Calculated properties

Calculations on Na2ZnGeO4 in Pc with G0W0 from r2SCAN (with r2SCAN's spin-orbit coupling added) yield a theoretical lowest direct G₀W₀ quasiparticle gap including SOC of 5.74 eV and a theoretical G₀W₀+SOC gap difference Eg(direct) − Eg(fundamental) of 0.07 eV. With G0W0 from r2SCAN (with r2SCAN's spin-orbit coupling added), we obtain for CdZnTe2 in R3m a theoretical lowest direct G₀W₀ quasiparticle gap including SOC of 1.64 eV and a theoretical G₀W₀+SOC gap difference Eg(direct) − Eg(fundamental) of 0.00 eV. With G0W0 from r2SCAN (with r2SCAN's spin-orbit coupling added), we obtain for Li2Sn2Se3 in C2/c a theoretical lowest direct G₀W₀ quasiparticle gap including SOC of 1.79 eV and a theoretical G₀W₀+SOC gap difference Eg(direct) − Eg(fundamental) of 0.63 eV. With G0W0 from r2SCAN (with r2SCAN's spin-orbit coupling added), we obtain for BaBi₂O₇B₂ in P6₃/m a theoretical lowest direct G₀W₀ quasiparticle gap including SOC of 3.87 eV and a theoretical G₀W₀+SOC gap difference Eg(direct) − Eg(fundamental) of 0.05 eV.